Q: What does transition-state theory on rev-vdW-DF2//r²SCAN+rVV10 (no better than guessing on published processes) give for the initial uptake of tetrakis(dimethylamido)hafnium after the inhibitor trimethoxy(phenyl)silane (100 Pa; a layer with a one-molecule gap in each cell wherever it stays) on bare W(110) versus amorphous Si3N4 with 4.3 NH2 and 4.3 NH per nm² (precursor at 10 Pa) (remark: this method missed its lab check on sticking probabilities; first steps on ideal surfaces, not a film's selectivity; one patch of a glass that a learned potential made; the slab has a lower form; this approach missed its lab check on selectivity; uptake on W(110) may be too high)?
A: The log10 of the relative uptake rate on W(110) versus Si3N4 at 150 °C is 3.5, the log10 of the relative uptake rate on W(110) versus Si3N4 at 250 °C is 4.9 and the log10 of the relative uptake rate on W(110) versus Si3N4 at 350 °C is 5.8.